Q: What does LAK give for HfTiNb2N4 (space group P2/m)?
A: The density of states N(E) averaged over approximately EF ± 0.4 eV is 0.394 states/eV per atom.

Task: estimate the PBEsol result for CdMnCu2K2S4 (space group P-4m2, #115) (m/n superlattice, m = 1, n = 1).
Answer: electron band mass 2.13 m₀

Task: estimate the HSE06 result for a 2D form of Bi2Se3 (bismuth selenide) (bilayer, parallel stacking, Se over Se).
Answer: theoretical bandgap energy 1.17 eV

Task: estimate the LAK result for HfSn3S8 (space group R-3m) (remark: doubtful: it includes the strain energy of another functional's geometry).
Answer: formation energy per atom -0.80 eV atom⁻¹

Q: What does r²SCAN give for Heusler Co2FeGe (space group Fm-3m)?
A: The maximum local spin moment is 3.111 μ_B.

Task: estimate the PET-OMat-S (machine-learned potential) result for PbSnMn3V3 (space group P-6m2, #187) (m/n superlattice, m = 1, n = 1).
Answer: c44 57.99 GPa and Γ-point frequency of the computational cell's topmost phonon branch 292.7 cm⁻¹

Task: estimate the SevenNet-l3i5 (machine-learned potential) result for Cd2MgN2 (space group I4/mmm).
Answer: atomic volume 15.7 Å^3/atom

Q: What does LDA (VWN) give for a sheet of SnSeTe (two layers, parallel, Te over Te)?
A: The density of states N(E) averaged over approximately EF ± 0.2 eV is 0.354 states/eV per atom.

Q: What does HSEsol give for a 2D form of ordered AlSe0.5S0.5 (2L, parallel, top-layer Se over bottom-layer S) (remark: doubtful)?
A: The VBM depth below vacuum is 6.49 eV.

Task: estimate the HSEsol result for a 2D form of GaSe (gallium selenide) (two monolayers stacked with a 180° twist, selenium over hollow sites).
Answer: VBM depth below vacuum 5.95 eV

Task: estimate the PBE+D3(BJ) result for a sheet of ZrS2.
Answer: EA 5.30 eV

Q: What does PBE+D3(BJ) give for a 2D form of NiClBr (2L, parallel, top-layer Cl over bottom-layer Ni) (remark: doubtful)?
A: The VBM depth below vacuum is 5.51 eV.